Simulation summary

Within HSE06, Si replacing Se in ordered Mg0.25Zn0.75Se (space group P-43m) (an ordered alloy) (remark: a charge may not be stable; the host's gap may be too narrow) is found to have a (-1/-2) CTL above the VBM of 2.53 eV and a (-1/-2) CTL below the CBM of 0.11 eV. Zr on Ga's site next to interstitial O in beta-Ga2O3 (space group C2/m) (in its lowest form at each charge) was studied in HSE06 (remark: the pair may not be bound; not checked against measurements), where its (+2/+1) CTL above the VBM equals 0.88 eV, its pressure coefficient of ε(+2/+1) − E_V equals -5 meV/GPa and its pressure coefficient of the (+2/+1) transition level relative to the conduction band, as depth below the CBM equals 52 meV/GPa. an Ga atom inserted into amorphous La2O3 (mean over cells' lowest sites) was studied in HSE06 on r2SCAN geometries (remark: not checked against measurements; a learned potential made the glass; charge or spin leaves the guest in some cells; this method may prefer other sites; a charge between them is left out, as it didn't stay on the guest), where its (+3/+1) CTL above the VBM equals 3.40 eV. Within r2SCAN, oxygen interstitial (O_i) in a-InGaZnO4 quenched at a rate of 270 K/ps (at a site where it rests at charge 0 as a peroxide ion, with O bonded to Ga at 1.98 Å, Ga at 2.12 Å, and O bonded to In at 2.09 Å, In at 2.22 Å) (remark: a learned potential made the glass; not checked against measurements, and a related check on crystals missed; a single hole may be bound too weakly; one site in one model; includes a lasting rearrangement of the glass; a lower form of another sort isn't counted; the holes would rather be in the valence band) is found to have a (-1/-2) CTL above the VBM of -0.24 eV. Within r2SCAN+rVV10, F on Te's site in free-standing monolayer GaTe (remark: such values missed their lab check) is found to have a (+1/0) CTL above the VBM of 0.82 eV, a (+1/0) CTL below the CBM of 1.03 eV, a charge-state transition energy E(+1/0) on the absolute vacuum scale of -4.72 eV, a (0/-1) CTL above the VBM of 1.15 eV, a (0/-1) CTL below the CBM of 0.70 eV and a charge-state transition energy E(0/-1) on the absolute vacuum scale of -4.39 eV. Si replacing Hf in ordered Hf0.5Zr0.5O2 (space group Pc) (net spin 0 μB at charge 0 and 1 μB at charge -1, in a metastable form at charge -1) was studied in HISS (remark: it has rearranged away from the named sites; this method missed its lab check), where its (0/-1) CTL above the VBM equals 5.92 eV and its (0/-1) CTL below the CBM equals 0.58 eV. Within HSE06 + a hydrogenic model with r2SCAN's band mass, Be replacing In in ordered In0.25Al0.75As (space group P-43m) (an ordered alloy) (remark: not checked against measurements) is found to have a (0/-1) CTL above the VBM of 0.09 eV and a (0/-1) CTL below the CBM of 2.07 eV. Within r2SCAN, Sb on Si's site next to a vacancy of Si in diamond cubic Si (space group Fd-3m) (in its lowest form at each charge) (remark: the spin is unsure) is found to have a (0/-1) CTL above the VBM of 0.51 eV, a pressure coefficient of ε(0/-1) − E_V of -27 meV/GPa and a pressure coefficient of the (0/-1) transition level relative to the conduction band, as depth below the CBM of 10 meV/GPa. P replacing S in 2H-MoS2 (space group P63/mmc) was studied in DD-RSH-CAM (remark: may be too deep; this method missed its lab check), where its (0/-1) CTL above the VBM equals 0.15 eV. Within DD-r2SCAN, a native N interstitial in AlN (net spin 1 μB at charge -2 and 0 μB at charge -3) (remark: one charge is never the lowest (negative U)) is found to have a (-2/-3) CTL above the VBM of 4.72 eV and a (-2/-3) CTL below the CBM of 1.93 eV. Within PBEsol on r2SCAN geometries, an extra Mo atom in amorphous AlN (mean over cells' lowest sites) (remark: not checked against measurements; a learned potential made the glass) is found to have a (+2/+1) CTL above the VBM of 0.84 eV. An interstitial Mo atom in 2H-WSe2 (space group P63/mmc) was studied in DD-RSH-CAM (remark: a lower state may be missing; less sure for a partly filled d or f shell; a charge may not be stable; this method missed its lab check), where its (+3/+2) CTL above the VBM equals 0.01 eV, its (+3/+2) CTL below the CBM equals 1.50 eV, its (+1/0) CTL above the VBM equals 1.31 eV, its (+1/0) CTL below the CBM equals 0.20 eV, its (0/-1) CTL above the VBM equals 1.48 eV and its (0/-1) CTL below the CBM equals 0.03 eV.